Task: estimate the r2SCAN+rVV10 on r2SCAN geometries result for cleavage along a (100) plane doped with Pt at Mo sites in Mo [#229] (2.52 Pt atoms/nm² (1 per 4 primitive surface cells), charge-neutral supercell, cleaved between atomic layers 1.58 Å apart) (remark: not checked against measurements; r2SCAN probably overstates the clean faces' magnetism).
Answer: change in unrelaxed cleavage energy per Pt atom with respect to the pristine crystal -2.21 eV, σ_max of the rigid traction–separation curve (estimated at the r²SCAN peak position) 39.5 GPa and relative change in cohesive strength vs. the pure crystal (estimated at the r2SCAN peak-stress separation) -11.4 %